Calculated properties

Crystal  Symmetry  Case  experiment  Theory  Remark  Result
ordered Ga0.5Al0.5P  P3m1, No. 156  -  -  PBEsol on HSE06 bands with spin–orbit coupling  -  electron mobility averaged over all directions at 300 K 406.0 cm²/Vs; μ_e in the basal plane at 300 K 395.0 cm²/Vs; μ_e along c at 300 K 428.0 cm²/Vs; average electron mobility in the strained plane at 300 K 395.0 cm²/Vs; electron drift mobility at 300 K, perpendicular to the strain plane 428.0 cm²/Vs; hole mobility μ_h at 300 K (averaged over directions) 166.9 cm²/Vs
wurtzite GaN  P63mc, No. 186  -  electron mobility 1200 cm²/(V s) (wurtzite, bulk), electron mobility 1250 cm²/(V s) (wurtzite, bulk), electron mobility 1250 cm²/(V s) (wurtzite, 298 K), hole mobility 30 cm²/(V s) (wurtzite), hole mobility 10 cm²/(V s) (hexagonal, 300 K), hole mobility 0.001 m²/(V s) (298 K, low field)  PBEsol on HSE06 bands with spin–orbit coupling  -  electron mobility averaged over all directions at 300 K 1589 cm²/Vs; μ_e in the basal plane at 300 K 1645 cm²/Vs; μ_e along c at 300 K 1476 cm²/Vs; hole mobility μ_h at 300 K (averaged over directions) 59.60 cm²/Vs; hole mobility within the (001) plane at 300 K 64.73 cm²/Vs; hole mobility μ_h along [001] at 300 K 49.34 cm²/Vs
B2NP  P3m1, No. 156  uniaxial strain ε = +2.4% along [1-100]  -  PBEsol on HSE06 bands with spin–orbit coupling  doubtful  electron mobility averaged over all directions at 300 K 303.4 cm²/Vs; electron mobility along the stress direction at 300 K 191.8 cm²/Vs; average electron mobility perpendicular to the stress at 300 K 359.2 cm²/Vs
InAlP2  P3m1  -3% biaxial strain in the (0001) plane  Al0.5In0.5P (alloy, F-43m): electron mobility 400 cm²/(V s) (1e+17 carriers per cm³, 300 K, n-type, Se-doped)  PBEsol on HSE06 bands with spin–orbit coupling  -  electron mobility averaged over all directions at 300 K 187.5 cm²/Vs; average electron mobility in the strained plane at 300 K 170.2 cm²/Vs; electron drift mobility at 300 K, perpendicular to the strain plane 222.2 cm²/Vs; hole mobility μ_h at 300 K (averaged over directions) 172.2 cm²/Vs; mean in-plane hole mobility at 300 K (plane of strain) 220.2 cm²/Vs; mobility of holes along the normal to the strained plane at T = 300 K 76.00 cm²/Vs